## ordered InP0.5As0.5 (No. 115), -1% uniaxial strain along [001]
SevenNet-l3i5+D3(BJ) (machine-learned potential) results
remark: without LO-TO splitting
highest optical phonon frequency at Γ: 321 cm⁻¹